[rev-vdW-DF2//r2SCAN+rVV10] SiOCH model surface of methylated a-SiO2 (2.8 Si-CH3/nm², 1.4 OH/nm²), reaction O-H* + Ru(EtCp)(dmpd) → O-Ru(EtCp)* + Hdmpd (Ru(EtCp)(dmpd) = (2,4-dimethylpentadienyl)(ethylcyclopentadienyl)ruthenium) at a full inhibitor layer of acetic acid (bound by AcOH + OH* → C2H3O2* + H2O; 0.7 per nm²), 1.45 nm² cell (remark: not checked against measurements; one patch of a glass that a learned potential made; the slab may have a lower form): ΔEr for forming the adsorbed products from the non-interacting reactants = 0.35 eV, overall reaction energy, separated reactants to separated products = 1.77 eV
[HSE06 on r2SCAN geometries] amorphous InGaZnO4, Ga atom (bonded to 4 O; 3.65 Å from the defect) at an O vacancy holding one H (charge -1; as H on metal; the missing O was bonded to 2 In and 1 Ga; nearest metals In at 1.9 Å, In at 2.5 Å, Ga at 3.1 Å, Ga at 3.7 Å and Ga at 3.8 Å) (remark: such values missed their lab check; a learned potential made the glass; it may ionize in a larger cell; metals trap two of the electrons, and in HSE06 such forms are almost never as stable as charge +1): gallium-71 quadrupolar coupling C_Q = -15.3 MHz
[PBEsol + Boltzmann transport] hcp Ru(10-10) roughened by a compact island of about half a monolayer of its own atoms, cut with its top layer 0.78 Å above the next, 92 Å² surface cell (remark: the same calculation in r2SCAN missed its lab check): surface diffuseness 1 − p (0 = fully specular) = 0.847, Δρ·d per surface, thick-film limit, averaged over current directions = 5.75 μΩ cm nm, excess resistivity × film thickness per surface, thick-film limit, for current flow along [1-210] = 7.88 μΩ cm nm, excess resistivity × film thickness per surface, thick-film limit, for current flow along [0001] = 3.62 μΩ cm nm